First-principles data

[DFT (r2SCAN)] ThSe in Fm-3m: density = 9.84 g/cm³, cohesive energy = 5.95 eV/atom, states at Fermi level = 0.72 per eV per atom; vs experiment: density = 10.2 g/cm³ (NaCl type, X-ray density, X-ray diffraction)